* ZnInGaO4 (R3m), Nb on Zn's site, ordered model, charge +3, no free-carrier scattering, 1e20 defects/cm³: r2SCAN + T-matrix and Boltzmann transport (remark: this method missed its lab check on dopants that give free carriers; the defect's scattering is probably a little low; the real, disordered material conducts heat much less well) mean phonon-defect scattering rate from the force-constant change alone (0.5 THz) 0.064 ns⁻¹, mean phonon-defect scattering rate from the force-constant change alone (1 THz) 1.7 ns⁻¹, mean phonon-defect scattering rate from the force-constant change alone (2 THz) 180 ns⁻¹
* the aqueous equilibrium [Ge(OH)5]⁻ + C6H5NO2 ⇌ [Ge(C6H4NO2)(OH)4]⁻ + H2O, ligand, in any protonation state: picolinate: ωB97M-V/SMD//B3LYP-D4 with 12 explicit outer waters (remark: not checked against measurements, and ωB97M-V/SMD's mean absolute error on binding constants is 2.5 log units) log10 of the equilibrium constant at 25 °C 7.0, standard Gibbs energy of reaction at 25 °C -39.8 kJ/mol